First-principles data

IrCu$_3$ intermetallic (space group P6$_3$/mmc, No. 194), (10$\bar{1}$0)-oriented surface, 4.5 Å thin film; DFT (PBEsol); average DOS within approximately ±0.2 eV of the Fermi level 0.869 states/eV per atom
RhPd5 (space group Cmmm), (100) surface, 7.7 Å film; DFT (PBEsol) (remark: doubtful); average DOS within approximately ±0.2 eV of the Fermi level 2.072 states/eV per atom
CaNbO3 (space group R3c), (11-20) surface, 11.1 Å film; r²SCAN+D3(BJ)-ATM; average DOS within approximately ±0.2 eV of the Fermi level 0.322 states/eV per atom
PdAuCuSn$_2$ intermetallic, film with its surfaces parallel to the (11$\bar{2}$0) planes, thickness ≈ 9 Å, indices referred to the ordered cell, Sb substituted for the outermost Sn; BEEF-vdW; average DOS within approximately ±0.2 eV of the Fermi level 0.377 states/eV per atom
BaCu$_2$Al intermetallic, film with its surfaces parallel to the (11$\bar{2}$0) planes, thickness ≈ 13 Å, indices referred to the ordered cell, Ca substituted for the outermost Ba; DFT (PBEsol) (remark: doubtful); average DOS within approximately ±0.2 eV of the Fermi level 0.728 states/eV per atom
SnTa$_4$C$_2$P, film with its surfaces parallel to the (11$\bar{2}$0) planes, thickness ≈ 8 Å, indices referred to the ordered cell, Si substituted for the outermost Sn; DFT (PBEsol); average DOS within approximately ±0.2 eV of the Fermi level 0.614 states/eV per atom
tungsten manganese silicide (WMn$_2$Si) (space group Fm$\bar{3}$m, No. 225), (110)-oriented surface, 4.1 Å thin film; r²SCAN+SOC; average DOS within approximately ±0.2 eV of the Fermi level 0.441 states/eV per atom; largest local magnetic moment (spin contribution) 2.513 μB; max. abs. orbital moment on a single atom 0.022 μB
Sc$_2$TiZn$_6$ intermetallic (space group P6/mmm, No. 191), (10$\bar{1}$0)-oriented surface, 6.4 Å thin film; HSE06 hybrid DFT; average DOS within approximately ±0.2 eV of the Fermi level 0.339 states/eV per atom; largest local magnetic moment (spin contribution) 1.505 μB
rhodium silicide (Rh$_3$Si) (space group I4/mcm, No. 140), (101)-oriented surface, 6.5 Å thin film; HSEsol; average DOS within approximately ±0.2 eV of the Fermi level 0.593 states/eV per atom
VRhNiZn intermetallic (space group P4mm, No. 99), (110)-oriented surface, 3.8 Å thin film; r2SCAN meta-GGA; average DOS within approximately ±0.2 eV of the Fermi level 0.926 states/eV per atom
Fe$_2$Ga$_3$ intermetallic (space group P$\bar{3}$m1, No. 164), (0001)-oriented surface, 19.5 Å thin film; optB86b-vdW; average DOS within approximately ±0.2 eV of the Fermi level 0.655 states/eV per atom; spin polarization near the Fermi level -23.91 %; largest local magnetic moment (spin contribution) 2.269 μB
FePt5 (space group P-62m); r²SCAN+rVV10; average DOS within approximately ±0.2 eV of the Fermi level 0.727 states/eV per atom; spin polarization near the Fermi level -27.05 %; largest local magnetic moment (spin contribution) 3.542 μB
Co$_3$Ni intermetallic (space group Pm$\bar{3}$m, No. 221); HSE06 hybrid DFT (remark: doubtful: the cells may be in different spin or electronic states, so their differences needn't come from the stated change); average DOS within approximately ±0.2 eV of the Fermi level 0.387 states/eV per atom; spin polarization near the Fermi level -45.30 %; largest local magnetic moment (spin contribution) 2.034 μB
ScZr$_2$Bi intermetallic (space group Cmcm, No. 63), (001)-oriented surface, 8.5 Å thin film; HSE06 hybrid DFT; average DOS within approximately ±0.2 eV of the Fermi level 0.739 states/eV per atom
hafnium ruthenium silicide (HfRuSi) (space group Pnma, No. 62), (100)-oriented surface, 12.7 Å thin film; r²SCAN+D3(BJ)-ATM; average DOS within approximately ±0.2 eV of the Fermi level 0.604 states/eV per atom
Hf$_5$MoRu$_4$ intermetallic (space group P4/mmm, No. 123), (101)-oriented surface, 6.3 Å thin film; r2SCAN meta-GGA; average DOS within approximately ±0.2 eV of the Fermi level 0.624 states/eV per atom
LaIr2B2C (space group I4/mmm), (100) surface, 9.6 Å film; r²SCAN+SOC; average DOS within approximately ±0.2 eV of the Fermi level 0.391 states/eV per atom
Sr$_4$Ca$_3$Zn$_2$ intermetallic (space group C2/m, No. 12); r2SCAN meta-GGA; average DOS within approximately ±0.2 eV of the Fermi level 1.102 states/eV per atom
L12 GaFe$_3$, (311)-oriented surface, 4.3 Å thin film; r²SCAN+rVV10; average DOS within approximately ±0.2 eV of the Fermi level 0.574 states/eV per atom; spin polarization near the Fermi level -34.97 %; largest local magnetic moment (spin contribution) 3.005 μB
AuAsTe (space group C2/m, No. 12), (100)-oriented surface, 22.9 Å thin film; TM; average DOS within approximately ±0.2 eV of the Fermi level 0.213 states/eV per atom
Fe$_2$Co$_3$Ni$_2$ intermetallic (space group C2/m, No. 12); HSE06 hybrid DFT; average DOS within approximately ±0.2 eV of the Fermi level 0.306 states/eV per atom; spin polarization near the Fermi level -34.39 %; largest local magnetic moment (spin contribution) 3.243 μB
BaIrCu intermetallic (space group C2/m, No. 12), (100)-oriented surface, 21.2 Å thin film; HSE06 hybrid DFT; average DOS within approximately ±0.2 eV of the Fermi level 0.210 states/eV per atom
yttrium manganese iron germanide (YMnFeGe$_2$) (space group I$\bar{4}$m2, No. 119); MS-B86bl; average DOS within approximately ±0.2 eV of the Fermi level 0.663 states/eV per atom; spin polarization near the Fermi level 31.70 %; largest local magnetic moment (spin contribution) 3.199 μB
CaNbRh$_2$ intermetallic (space group P4/mmm, No. 123); r2SCAN meta-GGA; average DOS within approximately ±0.2 eV of the Fermi level 0.731 states/eV per atom; mean Fermi speed 2.917 10⁵ m/s